According to DFT-r2SCAN, corundum-type vanadium sesquioxide [R-3c, #167] (+2.4% uniaxial strain along [0001]) (remark: without LO-TO splitting) has an ω_max(Γ) of 555 cm^-1.

According to rVV10, HfTiS4 [P-3m1, #164] has an average volume per atom of 21.2 Å^3/atom.